First-principles data

formula  symmetry  system  functional  result  measured
AgInPtO₄  Imma  substitutional germanium on the indium site, 1 in every 4 substituted  HSE  theoretical maximum gap around the Fermi energy 2.008 eV; theoretical HOMO-LUMO energy gap ΔE_HL 0.000 eV  -
cobalt pyroborate (Co₂B₂O₅)  P1̄  substitutional chromium on the cobalt site (site 2 of 2), 1 in every 8 substituted  HSE  theoretical maximum gap around the Fermi energy 1.562 eV; theoretical HOMO-LUMO energy gap ΔE_HL 1.562 eV; net magnetic moment of the simulation cell (spin only) 23 Bohr magnetons  -
BaH₂Sn₂O₄  P2₁/m  substitutional lead on the barium site, 1 in every 4 substituted  HSE  theoretical maximum gap around the Fermi energy 2.684 eV; theoretical HOMO-LUMO energy gap ΔE_HL 2.684 eV  -
ZrNb₃O₆  R3̄  substitutional vanadium on the zirconium site, 1 in every 4 substituted  HSE  theoretical maximum gap around the Fermi energy 1.085 eV; theoretical HOMO-LUMO energy gap ΔE_HL 0.667 eV; net magnetic moment of the simulation cell (spin only) 1 Bohr magnetons; largest atomic spin magnetic moment 1.643 Bohr magnetons  -
Ca₂RuH₆  Fm3̄m  -  RS-DDH  theoretical maximum gap around the Fermi energy 4.519 eV; theoretical HOMO-LUMO energy gap ΔE_HL 4.519 eV  -
Ca₃NSb  P6₃/mmc  substitutional tin on the antimony site, 1 in every 6 substituted  GGA-PBEsol  theoretical maximum gap around the Fermi energy 0.479 eV; theoretical HOMO-LUMO energy gap ΔE_HL 0.000 eV  -
CsAuTeSe₂  C2/c  neutral gold antisite on the tellurium site, calculated in a cell of 30 atoms  MGGAC  theoretical maximum gap around the Fermi energy 1.473 eV; theoretical HOMO-LUMO energy gap ΔE_HL 0.000 eV  -
Ga₇P₄As₃  Imm2  -  HISS  theoretical maximum gap around the Fermi energy 2.170 eV; theoretical HOMO-LUMO energy gap ΔE_HL 2.170 eV  -
Hg₂Zn₃Se₅  Cm  neutral mercury antisite on the selenium site (site 2 of 3), calculated in a cell of 30 atoms  B3LYP+SOC  theoretical maximum gap around the Fermi energy 1.325 eV; theoretical HOMO-LUMO energy gap ΔE_HL 1.325 eV  -
NaBaGaF₆  P312  substitutional silver on the sodium site, 1 in every 6 substituted  HSE  theoretical maximum gap around the Fermi energy 5.576 eV; theoretical HOMO-LUMO energy gap ΔE_HL 5.576 eV  -
Sc₃PdAg₃O₈  C2/m  -  LC-ωPBE  theoretical maximum gap around the Fermi energy 7.638 eV; theoretical HOMO-LUMO energy gap ΔE_HL 7.638 eV  -
Tl6SI4  P4/mnc  Br substituting for I, 1 in 16  CAM-B3LYP  theoretical maximum gap around the Fermi energy 4.754 eV; theoretical HOMO-LUMO energy gap ΔE_HL 4.754 eV  undoped Tl6SI4 (P4/mnc): band gap 2.04 eV